Computed values

- SiC (silicon carbide) in P6̄m2, +1% uniaxial strain along [11-20]: LDA E(ε) − E(0) 1.917 meV atom⁻¹, uniaxial tensile stress (negative in compression) 4.707 GPa
- MgBiO3 in R-3, +1% biaxial strain in the (10-10) plane: r2SCAN E(ε) − E(0) 2.037 meV atom⁻¹, avg. in-plane stress (+ = tension) 2.402 GPa
- ordered Rb₀.₂₅K₀.₅Na₀.₂₅Br in P2/m, +1.5% biaxial strain in the (001) plane: MACE-MPA-0 (machine-learned potential) E(ε) − E(0) 1.060 meV atom⁻¹, avg. in-plane stress (+ = tension) 0.296 GPa
- Sc₂S₃ (scandium sesquisulfide) in C2/m, -2.25% uniaxial strain along [010], other dimensions held: LDA E(ε) − E(0) 4.862 meV atom⁻¹, uniaxial tensile stress (negative in compression) -3.558 GPa
- hexagonal La2O3 in P-3m1, -1.5% uniaxial strain along [1-100]: PET-MAD-S 1.6+D3(BJ) (machine-learned potential) E(ε) − E(0) 0.800 meV atom⁻¹, uniaxial tensile stress (negative in compression) -1.144 GPa
- Al₂GaN₃ in Imm2, +1.5% uniaxial strain along [001]: PBEsol E(ε) − E(0) 1.312 meV atom⁻¹, uniaxial tensile stress (negative in compression) 2.707 GPa
- TeSe₃O₁₂ in P2, +3% shear strain between [001] and [010]: CHGNet 0.3.0 (machine-learned potential) E(ε) − E(0) 1.215 meV atom⁻¹, shear stress 1.176 GPa
- TeSe₂ in C2, -1.6% uniaxial strain along [010]: optPBE-vdW (remark: doubtful: it relaxed to a cell whose proportions differ from the given one's by over 8%) E(ε) − E(0) 0.496 meV atom⁻¹, uniaxial tensile stress (negative in compression) -0.307 GPa
- anti-ReO3 copper(I) nitride, +0.75% biaxial strain in the (001) plane: LAK E(ε) − E(0) 0.772 meV atom⁻¹, avg. in-plane stress (+ = tension) 1.556 GPa
- AlIn₅As₆ in P3m1, -0.75% uniaxial strain along [1-100]: PET-MAD-S 1.6+D3(BJ) (machine-learned potential) E(ε) − E(0) 0.307 meV atom⁻¹, uniaxial tensile stress (negative in compression) -0.528 GPa
- Rb₂TeO₂F₄ in I4/m, -2.4% uniaxial strain along [001], other dimensions held: r2SCAN E(ε) − E(0) 0.628 meV atom⁻¹, uniaxial tensile stress (negative in compression) -0.424 GPa
- ordered PbS₀.₆Se₀.₄ in R3̄m, -4.5% uniaxial strain along [0001], other dimensions held: optB88-vdW E(ε) − E(0) 14.04 meV atom⁻¹, uniaxial tensile stress (negative in compression) -3.478 GPa
- Ca₂BaP₂ in P3̄m1, +3% uniaxial strain along [11-20], other dimensions held: MS-PBEl E(ε) − E(0) 5.914 meV atom⁻¹, uniaxial tensile stress (negative in compression) 1.987 GPa
- Zn₂CdS₃ in I4̄m2, +1.5% biaxial strain in the (001) plane: Stillinger-Weber (force field) E(ε) − E(0) 3.714 meV atom⁻¹, avg. in-plane stress (+ = tension) 1.843 GPa
- ordered SnPbSTe₀.₅Se₀.₅ in Pm, -1.2% uniaxial strain along [100]: LDA E(ε) − E(0) 0.361 meV atom⁻¹, uniaxial tensile stress (negative in compression) -0.355 GPa
- AlB₂P₃ in P3m1, +1.5% uniaxial strain along [0001], other dimensions held: PBEsol E(ε) − E(0) 3.035 meV atom⁻¹, uniaxial tensile stress (negative in compression) 4.471 GPa
- ordered Ga₀.₂Al₀.₈As₀.₂Sb₀.₈ in R3m, -3% biaxial strain in the (0001) plane: PBEsol E(ε) − E(0) 19.25 meV atom⁻¹, avg. in-plane stress (+ = tension) -3.834 GPa
- CdPb₅S₅Se in P3m1, +2% uniaxial strain along [0001], other dimensions held: LDA E(ε) − E(0) 2.788 meV atom⁻¹, uniaxial tensile stress (negative in compression) 1.815 GPa
- GaTlSSe in C2/m, +1.5% uniaxial strain along [100]: SCAN+rVV10 E(ε) − E(0) 0.908 meV atom⁻¹, uniaxial tensile stress (negative in compression) 0.617 GPa
- thortveitite (scandium disilicate), -0.5% uniaxial strain along [001]: r2SCAN E(ε) − E(0) 0.153 meV atom⁻¹, uniaxial tensile stress (negative in compression) -0.866 GPa
- SnSSe in I41md, +1% uniaxial strain along [110]: r2SCAN E(ε) − E(0) 0.377 meV atom⁻¹, uniaxial tensile stress (negative in compression) 0.478 GPa
- AlIn₂BN₄ in I4̄, +2% uniaxial strain along [110]: PBEsol+D3(BJ) E(ε) − E(0) 3.381 meV atom⁻¹, uniaxial tensile stress (negative in compression) 4.782 GPa
- K₃HCl₂ in P3̄m1, -0.75% uniaxial strain along [11-20]: PET-OMat-S (machine-learned potential) E(ε) − E(0) 0.094 meV atom⁻¹, uniaxial tensile stress (negative in compression) -0.139 GPa
- AlIn₂N₃ in P3̄m1, +0.8% biaxial strain in the (0001) plane: r2SCAN E(ε) − E(0) 1.960 meV atom⁻¹, avg. in-plane stress (+ = tension) 3.769 GPa